First-principles data

When Ga(C$_{6}$H$_{8}$N$_{3}$O$_{2}$)(H$_{2}$O)$_{3}$²⁺ (aq) (octahedral, singlet, ligand bound by 1 amine N, 1 carboxyl O and 1 ring N, protonated at ring N; ligand, in any protonation state: L-histidinate) is calculated with ωB97M-V/SMD//B3LYP-D4 with no outer waters, the E$_{HOMO}$ is -9.326 eV, the energy of the lowest unoccupied molecular orbital (which may be diffuse) is 0.355 eV, the continuum solvation energy is -931.1 kJ/mol and the dipole moment μ about the centre of mass is 19.12 D.
When [TiO(C$_{2}$H$_{3}$O$_{2}$)$_{2}$(OH)$_{2}$]2- (solvent: water) (distorted octahedral, singlet, ligand bound by 3 carboxyl O; ligand, in any protonation state: acetate) is calculated with ωB97M-V/SMD//B3LYP-D4 with no outer waters, the E$_{HOMO}$ is -9.649 eV, the energy of the lowest unoccupied molecular orbital (which may be diffuse) is 0.957 eV, the continuum solvation energy is -868.6 kJ/mol and the dipole moment μ about the centre of mass is 14.36 D.